RPBE-D3//r2SCAN+rVV10 run on Sb(OEt)3 adsorbed on hydroxylated α-Al2O3(0001), with 15.3 bridging OH per nm², coverage 0.73 per nm², intact (remark: not checked against measurements) finished: energy of adsorption, negative when adsorption is favorable = -1.28 eV
HSE06-D3//r2SCAN+rVV10 run on EtCpH adsorbed on α-cristobalite SiO2(101) with 4.9 single silanols per nm², coverage 0.61 per nm², intact (remark: the same calculation in r2SCAN+rVV10 missed its lab check) finished: energy of adsorption, negative when adsorption is favorable = -0.77 eV
rev-vdW-DF2//r2SCAN+rVV10 run on MoCl5 adsorbed on Si(111) with monolayer CH3 termination of the top Si atoms, coverage 0.87 per nm², intact (remark: not checked against measurements; the gap nearly closes, so it's sensitive to the cell and method) finished: energy of adsorption, negative when adsorption is favorable = -0.74 eV
r2SCAN+rVV10 run on ZrCp(NMe2)3 adsorbed on chlorinated monoclinic HfO2(-111), with 2.3 terminal Cl and 6.9 bridging Cl per nm², coverage 0.76 per nm², intact (remark: not checked against measurements) finished: energy of adsorption, negative when adsorption is favorable = -0.73 eV
vdW-DF2 run on COS adsorbed on the clean Mo(110) surface, coverage 0.89 per nm², intact (remark: the same calculation in r2SCAN+rVV10 missed its lab check; partly dissociated, with a bond stretched by over 18%; at best metastable, as a reacted form is lower in r2SCAN+rVV10) finished: energy of adsorption, negative when adsorption is favorable = -1.81 eV
rev-vdW-DF2//r2SCAN+rVV10 run on SiHMe3 adsorbed on bare anatase TiO2(101), coverage 0.86 per nm², intact (remark: not checked against measurements) finished: energy of adsorption, negative when adsorption is favorable = -0.61 eV
r2SCAN+rVV10//rev-vdW-DF2 run on C2H6 adsorbed on Ru(0001) precovered with 11.8 O per nm², 1.02 nm² cell (remark: the same calculation in rev-vdW-DF2 missed its lab check on clean surfaces) finished: Ead (negative = bound) = -0.29 eV, adsorption energy relative to that on the clean surface (positive = destabilized) = 0.09 eV
r2SCAN+rVV10 run on pyridine adsorbed on bare β-Si3N4(0001), coverage 0.67 per nm², intact (remark: not checked against measurements; the surface is metastable, as it has a lower form) finished: energy of adsorption, negative when adsorption is favorable = -4.90 eV
rev-vdW-DF2 run on O2 adsorbed on the clean Cu(111) surface, coverage 1.14 per nm², intact (remark: the same calculation in r2SCAN+rVV10 missed its lab check) finished: energy of adsorption, negative when adsorption is favorable = -0.99 eV
optB88-vdW//rev-vdW-DF2 run on SiH3OC(CH3)(CHC(CH3)(O)) adsorbed on Si-terminated NiSi2(111) (remark: the same calculation in rev-vdW-DF2 missed its lab check; a lower, chelated state may have been missed) finished: Ead (negative = bound) = -1.92 eV, ΔEf [CH4(g)/H2O(g)/SiH4(g)/H2(g) reference] = 3.08 eV
RPBE//rev-vdW-DF2 run on Al(CH3)2Br/Al3Sc(111) with mixed Al/Sc termination (remark: the same calculation in rev-vdW-DF2 missed its lab check; some starts fell apart, so it may be short-lived) finished: Ead (negative = bound) = -0.60 eV, formation energy relative to Al(s), HBr(g), CH4(g) and H2(g) = -0.36 eV